DFT results

r2SCAN predicts that a substrate-free layer, 0.72 nm thick, parallel to the (0001) plane of TaN [P-6m2] (5 atomic planes, Ta termination on each side, ordered N adsorption on the top surface at 6.7 atoms nm⁻², [11-20] transport at 300 K, from projections onto atom-centered spheres) has a fraction of the ballistic conductance carried by the adsorbed N atoms of 5.8 %, a ballistic conductance projected onto layer 1 from the top (Ta), normalised to the total of 26.4 %, a ballistic conductance projected onto layer 2 from the top (N), normalised to the total of 1.5 %, a ballistic conductance projected onto layer 3 from the top (Ta), normalised to the total of 7.4 %, a ballistic conductance projected onto layer 4 from the top (N), normalised to the total of 2.3 % and a ballistic conductance projected onto layer 5 from the top (Ta), normalised to the total of 56.6 %.